First-principles data

According to r²SCAN, GaSb (space group #216) (one-dimensional strain normal to (110), laterally clamped) has an in-plane normal stress component parallel to [001] at the stress maximum (positive if tensile) of 4.09 GPa, an in-plane normal stress component orthogonal to [001] at the stress maximum (positive if tensile) of 1.62 GPa, a smallest gallium–antimony separation at maximum stress between atoms that were neighbours at zero strain of 2.71 angstrom and a largest separation of initially neighbouring gallium and antimony atoms at the highest stress reached of 3.06 angstrom.

At the r²SCAN level, Al3Ta (space group #139) (D0₂₂ lattice strained normal to the (100) plane, in-plane lattice parameters held fixed) (remark: past the first instability in r2SCAN) shows an in-plane normal stress component parallel to [010] at the stress maximum (positive if tensile) of 13.0 GPa, an in-plane normal stress component orthogonal to [010] at the stress maximum (positive if tensile) of 5.55 GPa, a smallest tantalum–aluminum separation at maximum stress between atoms that were neighbours at zero strain of 2.84 angstrom, a largest separation of initially neighbouring tantalum and aluminum atoms at the highest stress reached of 3.21 angstrom, a shortest Al–Al bond length at peak stress among bonds present in the unstrained crystal of 2.89 angstrom and a d_max(Al–Al) at peak stress over the neighbour pairs of the undeformed lattice of 3.16 angstrom.